When RuCp2 adsorbed on bare WC(0001), ending in W (coverage 1.14 per nm², intact) is calculated with vdW-DF2 (remark: partly dissociated, with a bond stretched by over 18%), the shortest bond from adsorbate Ru to surface W is 2.62 Å.